Computed values

Calculations on Au2FeVF7 in Imma, #74 with PBE+U yield a lattice constant a of 7.861 Å, a lattice constant b of 10.99 Å and a lattice constant c of 7.556 Å. Calculations on ordered Hf0.5Zr0.5WP2 in Pmm2, #25 (-2.25% isotropic strain within the (010) plane) with DFT (r2SCAN) yield a lattice constant a of 3.199 Å, a lattice constant b of 3.468 Å, a lattice constant c of 11.35 Å, a density of 10.04 g/cm³, a mean distance to the nearest neighbour of 2.483 Å and a shortest distance from W to its first shell of neighbours of 2.415 Å. With DFT (PBE), we obtain for HfMo5CN5 in P3m1, #156 (-1.5% isotropic strain within the (0001) plane) a lattice constant a of 2.860 Å, a lattice constant c of 17.31 Å, a density of 10.03 g/cm³, a mean distance to the nearest neighbour of 2.177 Å, a shortest distance from Mo to its first shell of neighbours of 2.163 Å and a longest distance from Mo to its first shell of neighbours of 2.208 Å. Calculations on stannite Cu2ZnSnS4 with DFT (PBEsol) yield a lattice constant a of 5.372 Å, a lattice constant c of 10.76 Å, a density of 4.700 g/cm³ and a mean distance to the nearest neighbour of 2.299 Å. When Cu2ZnSnS4 (I-42m) is measured, a = 5.427, c = 10.848 Å (kesterite, powder, X-ray diffraction) and the density is 4.567 g/cm³ (kesterite, powder, X-ray density, X-ray diffraction). With DFT (PBEsol), we obtain for RePtS2Te2 in Imm2, #44 a lattice constant a of 6.901 Å, a lattice constant b of 7.596 Å, a lattice constant c of 10.57 Å, a density of 8.401 g/cm³, a mean distance to the nearest neighbour of 2.457 Å and a shortest distance from Re to its first shell of neighbours of 2.321 Å. With DFT (PBEsol), we obtain for Ba2OS in R-3m, #166 (-1% isotropic strain within the (0001) plane) a lattice constant a of 4.107 Å, a lattice constant c of 20.80 Å, a density of 5.289 g/cm³, a mean distance to the nearest neighbour of 2.876 Å, a shortest distance from Ba to its first shell of neighbours of 2.808 Å and a longest distance from Ba to its first shell of neighbours of 3.079 Å. Calculations on ordered SiTe0.5S1.5 in C2, #5 with DFT (PBE) yield a lattice constant a of 10.45 Å, a lattice constant b of 5.749 Å, a lattice constant c of 6.148 Å, a density of 2.922 g/cm³, a mean distance to the nearest neighbour of 2.221 Å and a β of the conventional cell of 120.5 °. Calculations on a sheet of ordered Sn0.5Ge0.5Sb2Te4 with DFT (PBE) yield a lattice constant a of 4.322 Å, a lattice constant b of 7.509 Å, a mean distance to the nearest neighbour of 3.021 Å, a height between the outermost atoms of 11.02 Å, a shortest distance from Sb to its first shell of neighbours of 2.988 Å and a longest distance from Sb to its first shell of neighbours of 3.253 Å. Calculations on PbZnTe2 in R-3m (at 3 GPa) with DFT (r2SCAN) yield a lattice constant a of 4.214 Å, a lattice constant c of 21.30 Å, a density of 8.028 g/cm³, a mean distance to the nearest neighbour of 2.941 Å, a shortest distance from Zn to its first shell of neighbours of 2.863 Å and a longest distance from Zn to its first shell of neighbours of 2.863 Å. Calculations on ordered Sn0.75Si0.25 in P3m1, #156 (ε_[0001] = -1.5%, uniaxial) with DFT (PBEsol) yield a lattice constant a of 4.421 Å, a lattice constant c of 7.194 Å, a density of 5.238 g/cm³, a mean distance to the nearest neighbour of 2.650 Å, a shortest distance from Si to its first shell of neighbours of 2.589 Å and a longest distance from Si to its first shell of neighbours of 2.663 Å. With DFT (r2SCAN), we obtain for ordered SnSe0.5Te0.5 in P4/mmm, #123 a lattice constant a of 4.385 Å, a lattice constant c of 6.216 Å, a density of 6.168 g/cm³, a mean distance to the nearest neighbour of 3.101 Å, a shortest distance from Sn to its first shell of neighbours of 3.101 Å and a longest distance from Sn to its first shell of neighbours of 3.108 Å. With DFT (PBEsol), we obtain for TiTaC2 in R-3m, #166 (ε_[1-100] = +0.8%, uniaxial) a lattice constant a of 3.116 Å, a lattice constant c of 30.16 Å, a density of 9.979 g/cm³, a mean distance to the nearest neighbour of 2.182 Å, a shortest distance from Ta to its first shell of neighbours of 2.193 Å and a longest distance from Ta to its first shell of neighbours of 2.223 Å. With DFT (PBE), we obtain for VMoGe4 in P6222 a lattice constant a of 5.149 Å and a lattice constant c of 13.00 Å. With DFT (PBEsol), we obtain for Mg2Cd2SeTe3 in C2 a lattice constant a of 14.19 Å, a lattice constant b of 6.342 Å, a lattice constant c of 6.345 Å, a density of 4.776 g/cm³, a mean distance to the nearest neighbour of 2.678 Å and a β of the conventional cell of 116.5 °. Calculations on Cd2AsCl in R3m, #160 with PBE+D3(BJ) yield a lattice constant a of 4.454 Å, a lattice constant c of 20.40 Å, a density of 4.764 g/cm³ and a mean distance to the nearest neighbour of 2.615 Å. Calculations on ordered Zr0.5Ti0.5Fe2 in P-3m1, #164 with DFT (PBE) yield a lattice constant a of 4.884 Å and a lattice constant c of 7.929 Å. With DFT (PBEsol), we obtain for ordered Ga0.625Al0.375N in Cm, #8 (ε_[001] = -0.75%, uniaxial) a lattice constant a of 11.59 Å, a lattice constant b of 3.164 Å, a lattice constant c of 10.84 Å, a density of 5.119 g/cm³, a mean distance to the nearest neighbour of 1.908 Å and a shortest distance from N to its first shell of neighbours of 1.886 Å. Calculations on ordered Hf0.25Zr0.75O2 in P-42m, #111 (+1% isotropic strain within the (001) plane) with DFT (PBEsol) yield a lattice constant a of 5.111 Å, a lattice constant c of 5.143 Å, a density of 7.170 g/cm³, a mean distance to the nearest neighbour of 2.074 Å, a shortest distance from Zr to its first shell of neighbours of 2.085 Å and a strain normal to the (001) plane of -0.411 %. With DFT (PBEsol), we obtain for Au2PdIn3Sn6 in Cm (-0.75% biaxial strain in the (100) plane) a lattice constant a of 23.92 Å, a lattice constant b of 4.313 Å, a lattice constant c of 5.761 Å, a density of 8.700 g/cm³, a mean distance to the nearest neighbour of 2.796 Å and a shortest distance from Au to its first shell of neighbours of 2.806 Å. Calculations on InNbO4 in P-4m2, #115 with DFT (PBEsol) yield a lattice constant a of 3.504 Å, a lattice constant c of 5.449 Å, a density of 6.742 g/cm³, a mean distance to the nearest neighbour of 2.019 Å, a shortest distance from Nb to its first shell of neighbours of 1.951 Å and a longest distance from Nb to its first shell of neighbours of 1.951 Å. With DFT (PBE), we obtain for cubic Mg2Sn (under an applied pressure of 3 GPa) a lattice constant a of 6.667 Å, a density of 3.751 g/cm³, a mean distance to the nearest neighbour of 2.887 Å, a shortest distance from Mg to its first shell of neighbours of 2.887 Å, a longest distance from Mg to its first shell of neighbours of 2.887 Å and a change in volume of -6.192 %. Measurements on Mg2Sn (Fm-3m) at ambient pressure find a density of 3.59 g/cm³ (300 K, X-ray). Measurements on Mg2Sn (antifluorite, Fm-3m) at ambient pressure find a = 6.765 Å (298 K). With DFT (PBE), we obtain for MgZn3SnO6 in R3m, #160 (ε_[1-100] = +1%, uniaxial) a lattice constant a of 3.405 Å, a lattice constant c of 40.86 Å, a density of 5.324 g/cm³, a mean distance to the nearest neighbour of 2.025 Å, a shortest distance from Zn to its first shell of neighbours of 2.012 Å and a longest distance from Zn to its first shell of neighbours of 2.280 Å. With DFT (PBE), we obtain for AgAl in R-3m, #166 (ε_[0001] = +2.4%, uniaxial) a lattice constant a of 2.946 Å, a lattice constant c of 13.68 Å, a density of 6.535 g/cm³, a mean distance to the nearest neighbour of 2.844 Å, a shortest distance from Ag to its first shell of neighbours of 2.844 Å and a longest distance from Ag to its first shell of neighbours of 2.946 Å. With PBE+U, we obtain for Gd2Ir2RhAl9 in Cmcm, #63 a lattice constant a of 13.07 Å, a lattice constant b of 7.630 Å and a lattice constant c of 9.529 Å. Calculations on InAlO3 in R32, #155 (+0.5% isotropic strain within the (0001) plane) with DFT (PBEsol) yield a lattice constant a of 5.215 Å, a lattice constant c of 13.53 Å, a density of 5.933 g/cm³, a mean distance to the nearest neighbour of 1.975 Å, a shortest distance from In to its first shell of neighbours of 2.082 Å and a longest distance from In to its first shell of neighbours of 2.290 Å. Calculations on Ti4Ni3P8 in P-4m2, #115 with DFT (PBE) yield a lattice constant a of 3.479 Å, a lattice constant c of 16.89 Å, a density of 4.999 g/cm³ and a mean distance to the nearest neighbour of 2.382 Å. Calculations on ZnNiPCl in I-4m2 (at 3 GPa) with DFT (PBE) yield a lattice constant a of 4.580 Å, a lattice constant c of 12.57 Å, a density of 4.800 g/cm³, a mean distance to the nearest neighbour of 2.334 Å, a shortest distance from Zn to its first shell of neighbours of 2.313 Å and a longest distance from Zn to its first shell of neighbours of 2.714 Å. With DFT (PBEsol), we obtain for LaYAl2O6 in I-42m (at 4.5 GPa) a lattice constant a of 5.217 Å, a lattice constant c of 7.496 Å, a density of 6.149 g/cm³, a mean distance to the nearest neighbour of 1.980 Å, a shortest distance from Al to its first shell of neighbours of 1.874 Å and a longest distance from Al to its first shell of neighbours of 1.883 Å. Calculations on Ba2LaTaO6 in C2/m, #12 (+1% isotropic strain within the (001) plane) with DFT (PBEsol) yield a lattice constant a of 10.58 Å, a lattice constant b of 6.121 Å, a lattice constant c of 6.131 Å, a density of 7.109 g/cm³, a mean distance to the nearest neighbour of 2.175 Å and a shortest distance from O to its first shell of neighbours of 2.006 Å. With PBE+D3(BJ), we obtain for Bi4AsTe4I in C2/m, #12 (+1% isotropic strain within the (100) plane) a lattice constant a of 19.83 Å, a lattice constant b of 4.377 Å, a lattice constant c of 7.695 Å, a density of 7.747 g/cm³, a mean distance to the nearest neighbour of 3.076 Å and a shortest distance from I to its first shell of neighbours of 3.273 Å. With DFT (PBEsol), we obtain for Hf2TiN3 in Immm, #71 (+3% isotropic strain within the (010) plane) a lattice constant a of 3.219 Å, a lattice constant b of 4.361 Å, a lattice constant c of 9.634 Å, a density of 10.97 g/cm³, a mean distance to the nearest neighbour of 2.181 Å and a longest distance from Ti to its first shell of neighbours of 2.284 Å. Calculations on RbAgAu6S4 in Cm, #8 (ε_[010] = -2%, uniaxial) with DFT (PBE) yield a lattice constant a of 17.32 Å, a lattice constant c of 8.692 Å, a density of 7.532 g/cm³, a shortest distance from Ag to its first shell of neighbours of 2.487 Å, a longest distance from Ag to its first shell of neighbours of 2.861 Å and a mean transverse strain of 0.475 %.